DFT results

* the aqueous equilibrium [HfF2(OH)2(H2O)2] ⇌ [HfF2(OH)3(H2O)]⁻ + H⁺: ωB97M-V/SMD//B3LYP-D4 with 12 explicit outer waters plus a DLPNO-CCSD(T) correction found without them (remark: the same calculation in ωB97M-V/SMD missed its lab check; the method's mean absolute error on like measurements is 1.9 log units) pKa value at 25 °C 4.1
* aqueous-phase deprotonation reaction [Co(NH3)2(H2O)4]²⁺ → [Co(NH3)2(OH)(H2O)3]⁺ + H⁺: ωB97M-V/SMD//B3LYP-D4 with no outer waters and a literature proton hydration energy (remark: this method missed its lab check; the method's mean absolute error on like measurements is 4.1 log units) pKa value at 25 °C 9.5, standard reaction free energy ΔG° at 25 °C 54.5 kJ mol⁻¹
* aqueous-phase deprotonation reaction [Pd(C3H4N2)(H2O)3]²⁺ → [Pd(C3H4N2)(OH)(H2O)2]⁺ + H⁺, ligand, in any protonation state: imidazole: r2SCAN-D4/SMD//B3LYP-D4 with 12 explicit outer waters (remark: the same calculation in ωB97M-V/SMD missed its lab check; the method's mean absolute error on like measurements is 2.6 log units; a structure keeps a stray imaginary mode) pKa value at 25 °C 2.7
* aqueous-phase deprotonation reaction [Zn(C2H3N3)(H2O)5]²⁺ → [Zn(C2H2N3)(H2O)5]⁺ + H⁺, ligand, in any protonation state: 1,2,4-triazole: ωB97M-V/SMD//B3LYP-D4 with 12 explicit outer waters (remark: this method missed its lab check; the method's mean absolute error on like measurements is 1.6 log units) pKa value at 25 °C 8.7, standard reaction free energy ΔG° at 25 °C 49.5 kJ mol⁻¹
* reaction [CaCl(H2O)6]⁺(aq) ⇌ [CaCl(OH)(H2O)5](aq) + H⁺(aq): ωB97M-V/C-PCM//B3LYP-D4 with no outer waters and a literature proton hydration energy (remark: the same calculation in ωB97M-V/SMD missed its lab check) pKa value at 25 °C 12.6
* aqueous-phase deprotonation reaction [Fe(C4H5O6)(H2O)4]²⁺ → [Fe(C4H4O6)(H2O)4]⁺ + H⁺, ligand, in any protonation state: L-tartrate: LC-ωPBE-D3(BJ)/SMD//B3LYP-D4 with no outer waters and a literature proton hydration energy (remark: the same calculation in ωB97M-V/SMD missed its lab check; the method's mean absolute error on like measurements is 4.1 log units) pKa value at 25 °C -4.9
* aqueous equilibrium HF ⇌ F⁻ + H⁺: ωB97M-V/SMD//B3LYP-D4 with 12 explicit outer waters plus a DLPNO-CCSD(T) correction found without them (remark: the method's mean absolute error on like measurements is 1.0 log units) pKa value at 25 °C 4.0
* the aqueous equilibrium [Cu(C6H4O2)(H2O)2] ⇌ [Cu(C6H4O2)(OH)(H2O)]⁻ + H⁺, ligand, in any protonation state: catecholate: ωB97M-V/SMD//B3LYP-D4 with no outer waters and a literature proton hydration energy (remark: this method missed its lab check; the method's mean absolute error on like measurements is 4.1 log units; a ligand is largely a radical, so the oxidation state is only formal) pKa value at 25 °C 3.9, standard reaction free energy ΔG° at 25 °C 22.5 kJ mol⁻¹
* acid ionization [Zr(C2H4NO2)(OH)3(H2O)](aq) ⇌ H⁺(aq) + [Zr(C2H4NO2)(OH)4]⁻(aq), ligand, in any protonation state: glycinate: DLPNO-CCSD(T)/CBS//B3LYP-D4 plus ωB97M-V/SMD solvation with no outer waters and a literature proton hydration energy (remark: the same calculation in ωB97M-V/SMD missed its lab check; the method's mean absolute error on like measurements is 4.4 log units) pKa value at 25 °C 9.1
* dissociation of [Zn(C2H5O7P2)(H2O)4]⁻ into [Zn(C2H4O7P2)(H2O)4]²⁻ and H⁺ in water, ligand, in any protonation state: 1-hydroxyethane-1,1-diphosphonate: r2SCAN-D4/SMD//B3LYP-D4 with 12 explicit outer waters (remark: the same calculation in ωB97M-V/SMD missed its lab check; the method's mean absolute error on like measurements is 2.6 log units) pKa value at 25 °C 5.4
* dissociation H4P2O7 ⇌ H3P2O7⁻ + H⁺ in water, ligand, in any protonation state: pyrophosphate: PBE0-D3(BJ)/SMD//B3LYP-D4 with no outer waters and a literature proton hydration energy (remark: the same calculation in ωB97M-V/SMD missed its lab check; the method's mean absolute error on like measurements is 3.8 log units) pKa value at 25 °C -0.9
* ionization equilibrium [CeCl2(H2O)7]⁺ ⇌ H⁺ + [CeCl2(OH)(H2O)5] + H2O in aqueous media: ωB97M-V/SMD//B3LYP-D4 with no outer waters and a literature proton hydration energy (remark: this method missed its lab check; the method's mean absolute error on like measurements is 4.1 log units) pKa value at 25 °C 8.1, standard reaction free energy ΔG° at 25 °C 46.4 kJ mol⁻¹
* reaction [CeF(H2O)7]²⁺ ⇌ [CeF(OH)(H2O)5]⁺ + H2O + H⁺ in aqueous solution: PBE0-D3(BJ)/SMD//B3LYP-D4 with no outer waters and a literature proton hydration energy (remark: the same calculation in ωB97M-V/SMD missed its lab check; the method's mean absolute error on like measurements is 4.1 log units) pKa value at 25 °C 12.3
* the aqueous equilibrium [Pb(NH2OH)(H2O)5]²⁺ ⇌ [Pb(NH2OH)(OH)(H2O)4]⁺ + H⁺, ligand, in any protonation state: hydroxylamine: DLPNO-CCSD(T)/CBS//B3LYP-D4 plus ωB97M-V/SMD solvation with no outer waters and a literature proton hydration energy (remark: the same calculation in ωB97M-V/SMD missed its lab check; the method's mean absolute error on like measurements is 4.4 log units) pKa value at 25 °C 7.0
* the aqueous equilibrium [PtCl3(OH)(H2O)2] ⇌ [PtCl3(OH)2(H2O)]⁻ + H⁺: r2SCAN-D4/SMD//B3LYP-D4 with no outer waters and a literature proton hydration energy (remark: the same calculation in ωB97M-V/SMD missed its lab check; the method's mean absolute error on like measurements is 4.0 log units; a species may have a lower form) pKa value at 25 °C 0.6
* aqueous-phase deprotonation reaction [Ru(HO2)(H2O)5]²⁺ → [Ru(HO2)(OH)(H2O)4]⁺ + H⁺, ligand, in any protonation state: peroxide: PBE0-D3(BJ)/SMD//B3LYP-D4 with 12 explicit outer waters (remark: the same calculation in ωB97M-V/SMD missed its lab check; the method's mean absolute error on like measurements is 2.2 log units) pKa value at 25 °C 3.3
* ionization equilibrium [Ni(C2H7O7P2)(H2O)5]⁺ ⇌ H⁺ + [Ni(C2H6O7P2)(H2O)4] + H2O in aqueous media, ligand, in any protonation state: 1-hydroxyethane-1,1-diphosphonate: LC-ωPBE-D3(BJ)/SMD//B3LYP-D4 with no outer waters and a literature proton hydration energy (remark: the same calculation in ωB97M-V/SMD missed its lab check; the method's mean absolute error on like measurements is 4.1 log units) pKa value at 25 °C -3.8
* the aqueous equilibrium [Co(C6H5N3)(H2O)5]²⁺ ⇌ [Co(C6H4N3)(H2O)5]⁺ + H⁺, ligand, in any protonation state: benzotriazole: ωB97M-V/C-PCM//B3LYP-D4 with no outer waters and a literature proton hydration energy (remark: the same calculation in ωB97M-V/SMD missed its lab check) pKa value at 25 °C 2.0
* dissociation of aqueous C2H5N4⁺ into H⁺ and C2H4N4, ligand, in any protonation state: 3-amino-1,2,4-triazole: ωB97M-V/SMD//B3LYP-D4 with 12 explicit outer waters plus a DLPNO-CCSD(T) correction found without them (remark: the method's mean absolute error on like measurements is 1.0 log units) pKa value at 25 °C 4.2
* the aqueous equilibrium [BF3(OH)]⁻ ⇌ [BOF3]²⁻ + H⁺: LC-ωPBE-D3(BJ)/SMD//B3LYP-D4 with no outer waters and a literature proton hydration energy (remark: the same calculation in ωB97M-V/SMD missed its lab check; the method's mean absolute error on like measurements is 4.1 log units) pKa value at 25 °C 28.9
* reaction [Ag(NH3)(H2O)3]⁺ ⇌ [Ag(NH3)(OH)] + 2 H2O + H⁺ in aqueous solution: LC-ωPBE-D3(BJ)/SMD//B3LYP-D4 with no outer waters and a literature proton hydration energy (remark: the same calculation in ωB97M-V/SMD missed its lab check; the method's mean absolute error on like measurements is 4.1 log units) pKa value at 25 °C 9.1
* dissociation of [CoF4(H2O)2]⁻ into [CoF4(OH)(H2O)]²⁻ and H⁺ in water: DLPNO-CCSD(T)/CBS//B3LYP-D4 plus ωB97M-V/SMD solvation with no outer waters and a literature proton hydration energy (remark: the same calculation in ωB97M-V/SMD missed its lab check; the method's mean absolute error on like measurements is 4.4 log units) pKa value at 25 °C 12.8
* aqueous-phase deprotonation reaction [Cd(NH2OH)(H2O)5]²⁺ → [Cd(NH2OH)(OH)(H2O)4]⁺ + H⁺, ligand, in any protonation state: hydroxylamine: LC-ωPBE-D3(BJ)/SMD//B3LYP-D4 with no outer waters and a literature proton hydration energy (remark: the same calculation in ωB97M-V/SMD missed its lab check; the method's mean absolute error on like measurements is 4.1 log units) pKa value at 25 °C 8.8
* the aqueous equilibrium [TiO(H2O)5]²⁺ ⇌ [Ti(OH)3(H2O)3]⁺ + H⁺: r2SCAN-D4/SMD//B3LYP-D4 with no outer waters and a literature proton hydration energy (remark: the same calculation in ωB97M-V/SMD missed its lab check; the method's mean absolute error on like measurements is 4.0 log units) pKa value at 25 °C -6.2